DFT results

PET-OMat-S (machine-learned potential) gives Bi₄CaMn₂Sr (P4mm) (+1.2% [100] uniaxial strain) (remark: not the ground state) a V/N of 29.2 Å³/atom.
WC gives CsCl-type TiZn (+1.6% biaxial strain in (001), no Poisson relaxation) an energy relative to the unstrained structure of 6.021 meV/atom and a mean in-plane stress σ∥ (positive = tensile) of 3.958 GPa.
DFT-LDA gives gallium(III) sulfide (P3̄m1) (remark: doubtful) an elastic constant C44 of 6.79 GPa and a Poisson's ratio (Hill) of 0.305.
revPBE gives tantalum carbide (P6₃/mmc) a N(E) within ~0.2 eV of EF of 0.450 states/eV per atom and an energy difference ΔE vs. the rock salt (B1) structure of 172.0 meV/atom.
PBE+D3(BJ) predicts that INbSb (P3m1) has a theoretical density of 7.470 g/cm3, a mean nearest-neighbour distance of 2.811 Å, a lattice parameter a of 3.623 Å, a c of 6.679 Å and an average Sb-site bond length (3 nearest neighbors) of 2.807 Å.
MACE-MPA-0 (machine-learned potential) predicts that Hf₂P (P6̄2m) (ε_biax = +1.5% in the (0001) plane) has a V/N of 18.2 Å³/atom.
DFT-LDA predicts that Mg₃O₄Zn (Pm3̄m) (P = 15 GPa) has a static k value of 9.9.
DFT-LDA gives BrCl₃Mg₂ (P3m1) a theoretical band gap of 4.26 eV.
Experiment gives Si0.5Ge0.5 (alloy, amorphous) an optical gap of 1.45 eV (film, hydrogenated a-Si,Ge:H, about 50 at.% Ge, glow discharge, Tauc plot). HSE06@PBE predicts that SiGe (C2/c) (at 1.5 GPa) has a theoretical band gap of 1.04 eV.
DFT (PBE) predicts that Co₃Ni₅Si₈ (Pm) (-1% [001] uniaxial strain) has a distance from cobalt to the furthest atom in its first coordination sphere of 2.732 Å and a mean strain normal to the load axis of 0.498 %.
MACE-MPA-0 (machine-learned potential) predicts that CuIr2P2I2 (F-43m) has a V/N of 21.7 Å³/atom.
r2SCAN meta-GGA gives Ba₃O₉Pb₂Zr (P3̄m1) a V/N of 15.4 Å³/atom.